With r²SCAN+rVV10, we obtain for cubic TiCu3 in Pm-3m, No. 221 a theoretical Eg of 0.00 eV.

With HSE12s+SOC, we obtain for orthorhombic AuAgO2 in Pmna, No. 53 a theoretical Eg of 2.28 eV.

Calculations on cubic ordered MgZn0.25Cd0.75In in P-43m, No. 215 with HSE12s yield a theoretical Eg of 0.00 eV.

With HSEsol, we obtain for InGa2 in I4/mmm (on the lattice of InSn2) a theoretical Eg of 0.00 eV.

Calculations on trigonal Ge2As2Te5 in P-3m1, No. 164 (-2.25% uniaxial strain along [11-20], other dimensions held) with HSE06 (remark: doubtful) yield a theoretical Eg of 0.36 eV.

Calculations on Ti3Pt3Ge2Si in P3m1 with HSE06 yield a theoretical Eg of 1.65 eV.

With AM05, we obtain for CrB-type ScSi (-3% uniaxial strain along [010], other dimensions held) a theoretical Eg of 0.00 eV. In the lab, unstrained ScSi (Cmcm) shows a band gap of 0 eV (metallic, no gap).

With PBEsol, we obtain for tetragonal Zr2CuAs3 in P-4m2, No. 115 a theoretical Eg of 0.00 eV.

With GFN1-xTB (tight binding), we obtain for tetragonal B2NP in I-42d, No. 122 (-3.6% biaxial strain in the (001) plane) a theoretical Eg of 3.43 eV.

With TPSSh, we obtain for rhombohedral Sc3InO6 in R-3, No. 148 a theoretical Eg of 5.04 eV.

Calculations on rhombohedral AlSbO3 in R3m, No. 160 with PBE0 yield a theoretical Eg of 4.95 eV.

With mTASK, we obtain for orthorhombic CdTe in Pnma, No. 62 a theoretical Eg of 1.26 eV. As measured, CdTe (F-43m) has a band gap of 1.44 eV (298 K).

Calculations on cubic AlTe in Fm-3m, No. 225 (+1.5% uniaxial strain along [001]) with r2SCAN yield a theoretical Eg of 0.00 eV.

Calculations on monoclinic CsRb2Au3Br6 in C2/m, No. 12 (on the lattice of CsK2Au3Br6) with HSE06 yield a theoretical Eg of 4.49 eV.

Calculations on monoclinic ordered CuIn0.5Ga0.5O2 in P2/m, No. 10 with WC yield a theoretical Eg of 0.56 eV.

Calculations on tetragonal IrNiCuAl3 in P4mm, No. 99 with HSE12 yield a theoretical Eg of 0.00 eV.